When F on O's site next to Ge on La's site in hexagonal La2O3 in P-3m1 (charge +1, spin 1/2, on the O site with 6 La at a mean 2.73 Å, about Cs symmetry, nucleus: F with 5 La at 2.54 to 2.91 Å, part of the defect, 3.3 Å from the atom with the most spin) is calculated with PBEsol on HSE06 geometries (remark: this charge is never the stable one; in a test radical the isotropic part was over 25% off the all-electron value), the Fermi contact hyperfine constant for ¹⁹F is 36.0 MHz and the axial component b of the fluorine-19 hyperfine interaction (A∥ = a_iso + 2b) is 5.09 MHz.
When a F–W defect pair (FO–WHf) in ordered Hf0.5Zr0.5O2 in Pc (polar orthorhombic phase, Hf and Zr in alternate (001) planes, charge 0, spin 3/2, on the O site with 2 Hf and 1 Zr at a mean 2.11 Å, about C1 symmetry, nucleus: F with 1 W at 2.20 Å, 1 Zr at 2.28 Å, 1 Hf at 2.32 Å and 1 O at 2.52 Å, part of the defect, 2.2 Å from the atom with the most spin) is calculated with HSE (remark: in a test radical the isotropic part was over 25% off the all-electron value), the Fermi contact hyperfine constant for ¹⁹F is 12.0 MHz and the axial component b of the fluorine-19 hyperfine interaction (A∥ = a_iso + 2b) is 8.62 MHz.